First-principles data

* an S vacancy near the interface of h-BN on monolayer MoS2, 1.5 Å into the monolayer MoS2 from interface 2, at a site bonded to 3 Mo: HSE06+D3(BJ) (remark: one site in one model) integrated spin density in charge state +1 1 μB, shortest Mo-Mo distance across the vacancy in charge state +1 3.18 Å, largest local magnetic moment by Hirshfeld analysis, on Mo, charge state +1 0.22 μB
* Si0.5Ge0.5(100)-2×1 with 1 ML of H (one on every dimer atom), C atom (in C3H7O; bonded to 3 H and C; one of 2 alike) of reacted acetone (turned into C3H7O (with H from the slab, on Si)), adsorbate coverage of 0.82 per nm²: r2SCAN ΔSCF on r2SCAN+rVV10 geometries (remark: not checked against measurements; one random arrangement of the alloy; other products may be lower) core-level C 1s binding-energy shift (relative to C bonded to 3 H and C in gaseous acetone) -1.75 eV, initial-state part of the C 1s shift (relative to C bonded to 3 H and C in gaseous acetone) -0.23 eV, final-state (screening) part of the C 1s shift (relative to C bonded to 3 H and C in gaseous acetone) -1.52 eV
* monoclinic HfO2(001) slab supported on non-crystalline SiO2, Si atom (bonded to 4 O at 1.61 to 1.64 Å; 0.6 Å into the amorphous SiO2 from the interface) in a stack: HSE06 ΔSCF (remark: atoms' shifts narrowly missed their lab check; one small model of the interface; the frozen core made Si's shifts 12% too large in test molecules) Si 2p core-level shift with respect to the mean binding energy in the a-SiO2 interior -0.56 eV
* a-SiO2 slab with 4.1 surface OH per nm², tetrakis(dimethylamido)hafnium adsorbed on a full inhibitor layer of 1,2,4-triazole (bound by triazole + OH* → C2H2N3* + H2O; 3.4 per nm²), 1.45 nm² surface unit cell: transition-state theory on r2SCAN+rVV10 (remark: not checked against measurements; one patch of a glass that a learned potential made; the slab has a lower form; with estimated vibrations) Arrhenius activation energy of molecular desorption at 250 °C 0.99 eV, log10 A (s⁻¹), molecular desorption, 250 °C 21.8, log10 of the rate constant for non-dissociative desorption in s⁻¹ at 150 °C 10.0, log10 of the rate constant for non-dissociative desorption in s⁻¹ at 250 °C 12.3
* gas-phase dissociative electron attachment e⁻ + Sn(allyl)Me3 → SnMe3⁻ + allyl: B2GP-PLYP-D3(BJ)//ωB97X-D3(BJ) (remark: not checked against measurements) thermochemical onset at 0 K 0.80 eV
* amorphous InGaZnO4 of low density (5.53 g/cm³), O atom (bonded to 2 Ga and 1 Zn; 3.33 Å from the defect) at interstitial H (charge -1; as a hydroxyl; nearest metals Zn at 2.6 Å, In at 2.8 Å, Ga at 2.9 Å, Ga at 2.9 Å and In at 3.1 Å): r2SCAN meta-GGA (remark: such values missed their lab check; a learned potential made the glass; it may ionize in a larger cell; metals trap two of the electrons, and in HSE06 such forms are almost never as stable as charge +1) oxygen-17 quadrupolar coupling C_Q 4.82 MHz, quadrupolar asymmetry parameter ηQ 0.38
* amorphous In-Ga-Zn oxide (In:Ga:Zn = 1:4:1), O atom (bonded to 2 Ga and 2 Zn; 2.87 Å from the defect) at interstitial H (charge -1; as H on metal; nearest metals Ga at 1.6 Å, Ga at 2.9 Å, Ga at 3.1 Å, In at 3.2 Å and In at 3.2 Å): r2SCAN meta-GGA (remark: not checked against measurements; a learned potential made the glass; usually not the lowest form at this charge; includes a lasting rearrangement of the glass; without the cell's charged background, about 0.2 eV higher per unit of positive charge; with the core hole its sign may differ) ΔEB(O 1s, initial state) with respect to the pristine-film O average 0.38 eV, defect-induced initial-state shift in the O 1s binding energy of the same atom 0.08 eV
* Mn on an interfacial Si site (coincidence interface, Si-terminated CoSi2(111) / β-Si3N4(0001)), solute on the most compressed Si site, one per 0.49 nm², 4:1 cell match, 0° rotation, Si3N4 strain -1.2% and -1.2%: r2SCAN meta-GGA (remark: not checked against measurements; an idealized interface, with no sites tried inside the Si3N4; the solute relaxes over 1 Å off that site) ΔE_seg from a substitutional site in bulk CoSi2 (negative = attractive) 0.23 eV
* single gas-phase pair of neutral Se and Ru atoms, pair energy minus the sum of the isolated-atom energies, lowest state found: scalar-relativistic ωB97M-V (remark: not checked against measurements) V(r = 0.7 Å) 698.5 eV, V(r = 0.8 Å) 430.9 eV, V(r = 0.9 Å) 271.7 eV, V(r = 1 Å) 171.2 eV, V(r = 1.1 Å) 106.6 eV, V(r = 1.2 Å) 65.83 eV
* gas-phase dissociative attachment (e + RuH(CO)2 → CO + RuH(CO)⁻): B2GP-PLYP-D3(BJ)//ωB97X-D3(BJ) (remark: not checked against measurements; a ground state's spin is unsure; spin-contaminated) thermochemical onset at 0 K 0.67 eV
* amorphous In-Ga oxide (In:Ga = 1:5), Ga atom (with a share of the trapped electrons; neighbours O at 1.91, 1.92 and 1.96 Å; nearest metal Ga at 2.57 Å; 1.44 Å from the defect) at an O vacancy (charge 0; the missing O was bonded to 3 Ga; nearest metals Ga at 1.4 Å, Ga at 1.5 Å, Ga at 2.3 Å, Ga at 2.7 Å and Ga at 3.4 Å): r2SCAN meta-GGA (remark: such values missed their lab check; a learned potential made the glass; includes a lasting rearrangement of the glass; the sign means little, as η is near 1) NQCC C_Q for Ga-71 -16.3 MHz, quadrupolar asymmetry parameter ηQ 0.90
* gaseous Zr(hmds)(OMe)3, hmds: bis(trimethylsilyl)amido: PBE0-D3(BJ) r(Zr-N) between the central atom and the ligand 2.081 Å, r(Zr-O) between the central atom and the ligand 1.918 Å, IAO charge on the central Zr 1.57 e, q_Bader(Zr), central atom 2.60 e